| formula | symmetry | system | theory | remark | result |
|---|---|---|---|---|---|
| MgSn3 | Pm-3m | - | MVS | doubtful | Fermi velocity averaged over the Fermi surface 8.633 10⁵ m/s |
| InAlPSb | Pmmm | - | DFT-HSE06 | doubtful | Fermi velocity averaged over the Fermi surface 10.84 10⁵ m/s |
| NiAs-type titanium monoantimonide | - | - | BEEF-vdW | doubtful | Fermi velocity averaged over the Fermi surface 1.833 10⁵ m/s |
| Ni2CuGa | P4/mmm, tetragonal | - | mBEEF | doubtful | Fermi velocity averaged over the Fermi surface 3.991 10⁵ m/s |
| Sr2IrGe | R3m, rhombohedral | - | DFT-HSE06 | doubtful | Fermi velocity averaged over the Fermi surface 4.257 10⁵ m/s |
| B19 VPt | Pmma | +2.4% uniaxial strain along [100] | DFT-PBEsol | - | Fermi velocity averaged over the Fermi surface 3.092 10⁵ m/s; energy difference ΔE with respect to the unstrained lattice 9.404 meV per atom; uniaxial tensile stress (negative in compression) 8.868 GPa |
| In2BiSe | R-3m | - | rMS-RPBEl | - | Fermi velocity averaged over the Fermi surface 9.258 10⁵ m/s |
| PbSiC2 | Pmm2, orthorhombic | - | r²SCAN+rVV10 | doubtful | Fermi velocity averaged over the Fermi surface 7.141 10⁵ m/s |